Computed values

Calculations on the reaction O2* → 2 O* on Ir(211) precovered with 1.6 (MeCp) per nm² (1.82 nm² cell) with RPBE//rev-vdW-DF2 (remark: any barrier to entering the layer is left out; no saddle was found on the path) yield an E_max of the proposed path vs. gas-phase reactant of -2.03 eV. With RPBE//rev-vdW-DF2, we obtain for the surface reaction Si3H8_ad → SiH3SiH2SiH2_ad + H_ad on Si-terminated NbSi2(10-12) in the presence of 16.9 coadsorbed Nb per nm² (in-plane cell area 1.53 nm²) (remark: the surface itself rearranges; the layer rearranges into a lower form than its reference; the layer is metastable; no saddle, as the path falls straight to the products; a reactant or product has no intact minimum; further bonds break past the saddle) an E_max of the proposed path vs. gas-phase reactant of -1.44 eV.